Simulation summary

Formula  Space group  System  Theory  Remark  Result
corundum Al$_{2}$O$_{3}$  -  diffusion of interstitial Fe, +3 charge state, unpaired electrons: 1  HSE06 hybrid DFT  1 of the search's elastic bands or relaxations gave no result, which could hide a lower path; If the spin changes on the way, to 3 unpaired electrons, the barrier in r2SCAN in the smaller cell could be as low as 3.35 eV; If the spin changes on the way, to 5 unpaired electrons, the barrier in r2SCAN could be as low as 2.87 eV; In HSE06 the form with 5 unpaired electrons is 0.38 eV lower, and its own barrier is 2.80 eV; this method missed its lab check  migration barrier along [0 0 1] 3.62 eV
As3 Mn4 (0 0 1)  C2/m  top layer Mn, then As, Mn, As, Mn and MnAs  r2SCAN meta-GGA  -  WF 3.41 eV
Cu$_{3}$Sb$_{0.25}$As$_{0.75}$S$_{4}$  I$\bar{4}$2m  random alloy  HSE06 hybrid DFT  -  E$_{g}$ to the CB edge at the BZ-boundary k-point (0.5, 0.5, 0.5) 0.91 eV
Cd3 Mg1 Te4  I$\bar{4}$2m  Cd interstitial  HSE06 hybrid DFT  further charges may be stable  (+2/+1) charge transition level above the VBM 1.55 eV; (+2/+1) charge transition level below the CBM 0.46 eV; (+1/0) charge transition level above the VBM 1.74 eV; (+1/0) charge transition level below the CBM 0.27 eV
Ba3 Hf1 O9 Sn2 (10$\bar{1}$0)  P$\bar{3}$m1  top layer a half layer of O, then BaSnO, 2 O and BaHfO  r2SCAN meta-GGA  -  surface energy γ 1.40 J m-2
TiSn3O8  Immm  (010) surface, ending in 2 O over TiSn3O4, from the bulk band edges  HSE06 hybrid DFT  -  CBM depth below vacuum 5.27 eV
Ca4 Mg1 N6 Si2  Fddd  substitutional C on the N site, site 16f at 0.12 0.49 0.12, in the growth that favours it most  r2SCAN with HSE06 band edges  further charges may be stable  E$_{f}$(q = 0, E$_{F}$ = E$_{VBM}$) 1.24 eV; E$_{f}$(q = -1, E$_{F}$ = E$_{VBM}$) 2.54 eV
Ag2 O3 Si1  P2$_{1}$2$_{1}$2$_{1}$  vacancy on the Si sublattice  r2SCAN with HSE06 band edges  -  number of unpaired electrons in the +1 charge state 1; number of unpaired electrons in the 0 charge state 4; number of unpaired electrons in the -2 charge state 2; number of unpaired electrons in the -3 charge state 1